Formula  Symmetry  Case  Functional  Remark  Result
HfPtGe2  Pmn21  +2% biaxial strain in the (001) plane  r2SCAN meta-GGA  -  D(E) averaged from about 0.2 eV below to about 0.2 eV above EF 0.355 states/eV per atom; strain energy Es 7.817 meV atom⁻¹; average in-plane normal stress (+ tensile, − compressive) 3.477 GPa
ZrN  P63/mmc  +0.8% biaxial strain in the (0001) plane  WC  -  D(E) averaged from about 0.2 eV below to about 0.2 eV above EF 0.260 states/eV per atom
AuCoNi2Si4  Pm, no. 6  (001) biaxial strain, ε = -3%  r2SCAN meta-GGA  -  D(E) averaged from about 0.2 eV below to about 0.2 eV above EF 0.321 states/eV per atom; strain energy Es 22.17 meV atom⁻¹; average in-plane normal stress (+ tensile, − compressive) -9.497 GPa
NaTa2S4  -  sheet  revPBE  -  D(E) averaged from about 0.2 eV below to about 0.2 eV above EF 0.349 states/eV per atom
Mg2Y  Fd-3m, no. 227  -  DFT (PBEsol)  -  D(E) averaged from about 0.2 eV below to about 0.2 eV above EF 1.122 states/eV per atom
C2Ga2P  I4/mmm, no. 139  at the lattice parameters of Ga2BC2  DFT (PBE)  -  D(E) averaged from about 0.2 eV below to about 0.2 eV above EF 0.263 states/eV per atom
HgTe  Fm-3m, no. 225  at the lattice parameters of SrTe  DFT (PBEsol)  -  D(E) averaged from about 0.2 eV below to about 0.2 eV above EF 0.855 states/eV per atom; mean carrier speed at the Fermi energy 5.644 10⁵ m/s; elastic stiffness constant C11 -2.46 GPa; elastic stiffness constant C12 9.67 GPa; elastic stiffness constant C44 11.39 GPa
O6Pb2TaTi  P4/mmm, no. 123  +1% [100] uniaxial strain, lateral dimensions fixed  DFT (PBE)  -  D(E) averaged from about 0.2 eV below to about 0.2 eV above EF 0.306 states/eV per atom; spin polarization near EF 30.58 %; strain energy Es 1.256 meV atom⁻¹; uniaxial tensile stress (negative in compression) 2.985 GPa
AlNi  P-6m2, no. 187  at the lattice parameters of AgAl  DFT (PBEsol)  -  D(E) averaged from about 0.2 eV below to about 0.2 eV above EF 0.643 states/eV per atom; mean carrier speed at the Fermi energy 4.353 10⁵ m/s; largest local spin magnetic moment μ_spin 0.000 Bohr magnetons
Co3Ge2PtSi2  Pm, no. 6  at a pressure of 6 GPa  rSCAN  doubtful: the average over energy may be far from the value at the Fermi level itself, and can even change the other way  D(E) averaged from about 0.2 eV below to about 0.2 eV above EF 0.331 states/eV per atom
TaNbC2  P3m1  on the lattice of TaNbN2  DFT (PBEsol)  -  D(E) averaged from about 0.2 eV below to about 0.2 eV above EF 0.652 states/eV per atom
Cr3Si  Fm-3m, no. 225  (110) biaxial strain, ε = +2%  revPBE  doubtful  D(E) averaged from about 0.2 eV below to about 0.2 eV above EF 0.619 states/eV per atom; mean carrier speed at the Fermi energy 2.565 10⁵ m/s; spin polarization near EF -55.40 %; largest local spin magnetic moment μ_spin 1.415 Bohr magnetons
rock-salt CNb  -  -  r2SCAN meta-GGA  -  D(E) averaged from about 0.2 eV below to about 0.2 eV above EF 0.353 states/eV per atom; mean carrier speed at the Fermi energy 8.442 10⁵ m/s
IrPdSi4Ti2  Pm, no. 6  -  r2SCAN meta-GGA  -  D(E) averaged from about 0.2 eV below to about 0.2 eV above EF 0.487 states/eV per atom
layered perovskite MoO4Sr2  -  -  DFT (PBEsol)  -  D(E) averaged from about 0.2 eV below to about 0.2 eV above EF 0.353 states/eV per atom
Al4Sr  I4/mmm, no. 139  -  PBE+D3(BJ)  -  D(E) averaged from about 0.2 eV below to about 0.2 eV above EF 0.229 states/eV per atom
Au2LaSi2  I4/mmm, no. 139  (001) biaxial strain, ε = -1%  DFT (PBEsol)  -  D(E) averaged from about 0.2 eV below to about 0.2 eV above EF 0.260 states/eV per atom; strain energy Es 2.005 meV atom⁻¹; average in-plane normal stress (+ tensile, − compressive) -1.706 GPa
ordered Sr0.5Ca0.5CuO2  P4/mmm, no. 123  (110) biaxial strain, ε∥ = -3%, ε⊥ = 0  AM05  -  D(E) averaged from about 0.2 eV below to about 0.2 eV above EF 0.178 states/eV per atom; strain energy Es 21.34 meV atom⁻¹; average in-plane normal stress (+ tensile, − compressive) -9.893 GPa
ZnTi2P2Cl2  Cm  -  DFT (PBE)  -  D(E) averaged from about 0.2 eV below to about 0.2 eV above EF 0.655 states/eV per atom
Al2Cu5Pt  R-3m, no. 166  at a pressure of 6 GPa  BLYP  -  D(E) averaged from about 0.2 eV below to about 0.2 eV above EF 0.251 states/eV per atom
CdHg6Li  P4/mmm, no. 123  at the lattice parameters of LiAu6Cd  DFT (PBEsol)  -  D(E) averaged from about 0.2 eV below to about 0.2 eV above EF 0.247 states/eV per atom
BiMo2O6Tl  Pmm2, no. 25  (100) biaxial strain, ε = +3%  rev-vdW-DF2  -  D(E) averaged from about 0.2 eV below to about 0.2 eV above EF 0.365 states/eV per atom; average in-plane normal stress (+ tensile, − compressive) 8.243 GPa
ordered InP0.25As0.25Sb0.5  R3m, no. 160  (0001) biaxial strain, ε = -1%  DFT (PBEsol)  doubtful  D(E) averaged from about 0.2 eV below to about 0.2 eV above EF 0.044 states/eV per atom
HfWN  Cm  -  rev-vdW-DF2  -  D(E) averaged from about 0.2 eV below to about 0.2 eV above EF 0.313 states/eV per atom